DFT results

Re2 S1 Ta2 Te7 (P3m1, No. 156) was studied in r²SCAN+rVV10, where its V/N equals 25.5 Å3/atom.